When BaScTe3 (space group C2/m) is calculated with PET-OMAD-S+D3(BJ) (machine-learned potential), the shear modulus (Hill average) is 15.80 GPa, the Young's modulus (Hill average) is 41.05 GPa, the Poisson's ratio (Hill average) is 0.299, the longitudinal speed of sound in a polycrystal is 3.134 km/s, the transverse speed of sound in a polycrystal is 1.678 km/s and the elastic Debye temperature is 173.2 K.
When Pd7CuAu (space group Cm) is calculated with r2SCAN+SOC, the calculated band gap is 0.0 eV.
When the (110) surface of Y3Cu (space group P4/mmm) (12.2 Å film) is calculated with HSE06, the density of states within about 0.2 eV of the Fermi level is 1.209 states/eV per atom.
When Gd2YZn6Al6 (space group Fmmm) is calculated with PBEsol, the formation energy is -0.4 eV per atom.
When Ca substituting for Pd in PdIn (space group Pm-3m) (1 in 16) is calculated with r2SCAN, the lattice constant a is 3.301 Å, the mean distance from the doped site to its 8 nearest neighbours is 3.016 Å and the change in volume per atom is 3.066 %.
We ran BLYP on Nb2Mo4IrRh (space group Pm) (remark: doubtful: it includes the strain energy of another functional's geometry) and found that its energy of mixing from NbMo2Ir and NbMo2Rh in the Ama2 structure is -1.340 meV/atom.
We ran r2SCAN+rVV10 on a Fe substitutional on Ti in TiSn3SSe7 (space group P3m1) (sublattice concentration 1/4) (remark: doubtful: the moment doesn't fit the electron count, so bands are partly filled on this k-mesh) and found that its net spin moment of the cell is 4.117 μB and its largest spin moment on one atom is 3.540 μB.
When a (001)-oriented MnGeO3 surface (space group C2/c) (t_film = 7.7 Å) is calculated with PBEsol (remark: not the ground state), the calculated band gap is 0.0 eV.
When a (11-20)-oriented Ti4SbN2S surface (space group P-6m2) (t_film = 6.4 Å) is calculated with PET-MAD-S 1.6 (machine-learned potential), the surface energy is 1.6 J/m².
When a Bi substitutional on Cd in tetragonal Cu2CdGeSe4 (sublattice concentration 1/5) is calculated with TASK, the net spin moment of the cell is 1 μB and the largest spin moment on one atom is 0.210 μB.
When CuAgN2C2O2 (space group P-1) is calculated with M11, the median energy of the optical transitions is 12.29 eV.
When Sr3Ag11 (space group C2/m) is calculated with optPBE-vdW, the density of states within about 0.4 eV of the Fermi level is 0.334 states/eV per atom.